Within r²SCAN+rVV10 shifted to the HSE06 gap, triclinic Fe2K2SeS3 (space group #1) is found to have a long-wavelength index of refraction of 2.34, an electronic dielectric constant of 5.46, a n at 589 nm of 2.63, a birefringence Δn at long wavelengths of 0.302, a birefringence value (Δn) at λ = 589 nm of 0.434 and an E_onset (direct absorption, α = 1/μm) of 2.47 eV.
hexagonal Pt3B (space group #182) was studied in DFT (r2SCAN), where its unscreened intraband plasma energy equals 5.46 eV, its minimum Drude plasma frequency over polarization directions equals 5.03 eV, its lowest plasmon energy ħω_pl equals 22.02 eV, its plasmonic FOM (−Re ε/Im ε) at 633 nm equals 0.30, its total solar absorptance of an opaque surface equals 36 % and its light transmittance τv of a 10 nm layer equals 26 %.
Within hybrid DFT (HSE06), orthorhombic Na5SbS4Br2 (space group #38) is found to have a calculated lowest direct bandgap of 3.52 eV, a bandgap calculated with spin–orbit coupling (SOC) of 3.37 eV and a calculated smallest same-k valence-to-conduction gap with SOC of 3.52 eV.
Within hybrid DFT (HSE06), GeTe2 (space group Fdd2) is found to have a calculated bandgap of 1.28 eV. Measurements on GeTe2 (phase not stated) find an optical gap of 0.7 eV (film, crystallised by annealing at 200 C, 100 nm thick, Tauc plot).
Within DFT (r2SCAN), VMnRh4Ga2 (space group P4/mmm) is found to have a reflectance at 450 nm of 49 %, a reflectance at 550 nm of 53 %, a reflectance at 633 nm of 53 % and a reflectance at 650 nm of 52 %.
Within DFT (r2SCAN), tetragonal PdRh2ScB (space group #123) is found to have a Drude plasma frequency of 1.52 eV, a root-mean-square Fermi velocity of 5.59 ×10⁵ m/s, a bulk resistivity × electron mean free path of 120 ×10⁻¹⁶ Ω m², an ωp,min of 1.02 eV, a ħω_p (max) of 1.72 eV and a resistivity × MFP along the best axis of 93.8 ×10⁻¹⁶ Ω m².
monoclinic AgFeSb6 (space group #12) was studied in r²SCAN+rVV10, where its average partial charge on iron by Bader partitioning equals -0.07 e, its average partial charge on silver by Bader partitioning equals -0.23 e and its average partial charge on antimony by Bader partitioning equals 0.05 e.
monoclinic Sc3Y4 (space group #12) was studied in DFT (r2SCAN), where its volume equals 29.8 Å³ per atom.
Within hybrid DFT (HSE06), monoclinic TiMn2Li3Se6 (space group #12) is found to have a calculated bandgap of 0.00 eV.
Within DFT (r2SCAN), Sr2ScPd4Sn3 (space group P-4m2) is found to have an average partial charge on strontium by Bader partitioning of 1.40 e, an average partial charge on scandium by Bader partitioning of 1.50 e, an average partial charge on palladium by Bader partitioning of -1.05 e and an average partial charge on tin by Bader partitioning of -0.03 e.
Within DFT (r2SCAN), tetragonal Pd3Sr5 (space group #140) is found to have an unscreened intraband plasma energy of 2.14 eV, a minimum Drude plasma frequency over polarization directions of 1.87 eV, a lowest plasmon energy ħω_pl of 6.54 eV, a plasmonic FOM (−Re ε/Im ε) at 633 nm of 0.35, a total solar absorptance of an opaque surface of 46 % and a light transmittance τv of a 10 nm layer of 41 %.
Within hybrid DFT (HSE06), monoclinic SnCuBiTe3 (space group #11) is found to have a calculated bandgap of 0.00 eV.
Within DFT (r2SCAN), rhombohedral CsTeF6 (space group #166) is found to have an average partial charge on cesium by Bader partitioning of 0.96 e, an average partial charge on tellurium by Bader partitioning of 3.22 e and an average partial charge on fluorine by Bader partitioning of -0.70 e.
Within hybrid DFT (HSE06), hexagonal Al2Cu2Bi2S3Cl8 (space group #176) is found to have a calculated lowest direct bandgap of 2.27 eV, a bandgap calculated with spin–orbit coupling (SOC) of 1.55 eV and a calculated smallest same-k valence-to-conduction gap with SOC of 1.55 eV.
Within r²SCAN+U, monoclinic VK2H2F8 (space group #14) is found to have a Curie temperature TC of 0.18 K, a magnetic transition temperature (MFA) of 0.27 K, a Weiss temperature of 0.27 K, a magnon bandwidth of 0.26 meV, a quadratic spin-wave dispersion coefficient of 0.63 meV Å² and a micromagnetic exchange constant of 0.00 pJ/m.
tetragonal Sn3Ir4La2Ge (space group #115) was studied in DFT (r2SCAN), where its electron occupation of the 5d subshell per lanthanum atom equals 2.1, its occupied La 5d band center relative to the Fermi level equals -2.55 eV, its electron occupation of the 4f subshell per lanthanum atom equals 0.2, its occupied La 4f band center relative to the Fermi level equals -1.72 eV, its electron occupation of the 5d subshell per iridium atom equals 8.2 and its occupied Ir 5d band center relative to the Fermi level equals -2.60 eV.
Within DFT (r2SCAN), monoclinic Sc6CuS5 (space group #12) is found to have a real relative permittivity (n² − k²) at 633 nm of -6.8 and an imaginary part of the dielectric function at 633 nm of 9.7.
Within DFT (r2SCAN), monoclinic Ti4CaS8 (space group #12) is found to have a bulk modulus of elasticity of 45.3 GPa.
monoclinic La6Sb2AsSe3 (space group #12) was studied in r²SCAN+rVV10, where its width of the hyperbolic region equals 0.00 eV and its average interband ε₂ between 800 and 2500 nm equals 2.2.
monoclinic PuLiCsS3 (space group #11) was studied in r²SCAN+rVV10, where its ΔEf equals -1.71 eV/atom.
tetragonal CuPt4Nb5 (space group #123) was studied in DFT (r2SCAN), where its DOS at EF equals 0.60 per eV per atom.
Within r²SCAN+SOC, CuPt-ordered In0.5Ga0.5As (space group #160) is found to have a spin-orbit-induced spin splitting in the valence band of 0.00 meV, a linear-in-k valence-band spin-splitting parameter of 0.10 eV Å, a spin splitting of the conduction band of 7 meV and a spin-splitting coefficient αCB of 1.6 eV Å.
Within DFT (r2SCAN), monoclinic NaK5H6 (space group #12) is found to have a conduction-band effective mass at 3° from the normal to the (001) plane of 0.36 m_0, an effective electron mass at 3° to the a direction of 0.77 m_0 and an electron m* (∥ b) of 0.91 m_0.
Within DFT (r2SCAN), MgZrCoNi (space group F-43m) is found to have an imaginary part of the dielectric constant due to interband transitions at 3 eV of 15 and an imaginary part of the dielectric constant due to interband transitions at 5 eV of 8.0.
Within r²SCAN+rVV10, orthorhombic La3As2Se (space group #71) is found to have a DOS at EF of 0.31 per eV per atom.
triclinic W4V5Nb2 (space group #2) was studied in DFT (r2SCAN), where its elastic modulus c24 equals 1.1 GPa, its elastic modulus c25 equals 14.9 GPa, its elastic modulus c26 equals 10.9 GPa, its elastic modulus c34 equals -1.6 GPa, its elastic modulus c35 equals -18.0 GPa and its elastic modulus c36 equals -14.1 GPa.
rhombohedral HfLa3Cs3S8 (space group #166) was studied in r²SCAN+rVV10 shifted to the HSE06 gap, where its n(E ⊥ c) at 589 nm equals 2.34 and its index of refraction along c at a wavelength of 589 nm equals 2.18.
Within r²SCAN+rVV10, triclinic C32H20Cu2Mo4N4O17 (space group #2) is found to have an elastic modulus c24 of 9.1 GPa, an elastic modulus c25 of -4.4 GPa, an elastic modulus c26 of -5.2 GPa, an elastic modulus c34 of 1.3 GPa, an elastic modulus c35 of -4.9 GPa and an elastic modulus c36 of -0.1 GPa.
Within DFT (r2SCAN), orthorhombic SnZnNbTi (space group #47) is found to have a real relative permittivity (n² − k²) at 633 nm of 0.79 and an imaginary part of the dielectric function at 633 nm of 17.
monoclinic Au2Cu4La3 (space group #12) was studied in DFT (r2SCAN), where its imaginary part of the dielectric constant due to interband transitions at 0.5 eV equals 56, its imaginary part of the dielectric constant due to interband transitions at 0.75 eV equals 49, its imaginary part of the dielectric constant due to interband transitions at 1 eV equals 47, its imaginary part of the dielectric constant due to interband transitions at 1.25 eV equals 40, its imaginary part of the dielectric constant due to interband transitions at 1.5 eV equals 19 and its imaginary part of the dielectric constant due to interband transitions at 2 eV equals 6.0.
orthorhombic HgS (space group #70) was studied in r²SCAN+rVV10, where its electron occupation of the 5d subshell per mercury atom equals 9.9, its Hg 5d-band center vs. VBM (occupied states) equals -6.83 eV, its electron occupation of the 3p subshell per sulfur atom equals 5.0 and its S 3p-band center vs. VBM (occupied states) equals -2.72 eV.
RbTaS3 (space group P21/m) was studied in r²SCAN+rVV10, where its average Bader volume per Rb atom equals 27.1 Å^3, its average Bader volume per Ta atom equals 13.4 Å^3 and its average Bader volume per S atom equals 31.2 Å^3.